R-3c α-Ga2O3 with 1.56% Ti_Ga (Ti concentration 6.5×10²⁰ cm⁻³), neutral-dopant supercell, cell held at the pristine r2SCAN lattice, point symmetry 1 at the site, spin-orbit coupling omitted
functional: LAK on r²SCAN geometries
remark: not checked against measurements; another form is close in energy, and other methods may prefer it
mean energy of the second-lowest majority-spin Ti d level in the conduction band relative to the VBM: 6.78 eV
lowest energy of the second-lowest majority-spin Ti d-like level lying in the conduction band, measured from the valence-band maximum: 6.74 eV
top of the next-to-lowest majority-spin-channel Ti d band inside the conduction band, referenced to the VBM: 6.81 eV
electron occupancy of the next-to-lowest majority-spin Ti d level lying in the conduction band: 0.0 %
percentage of the second-lowest majority-spin Ti d level in the conduction band residing on the Ti atom: 47 %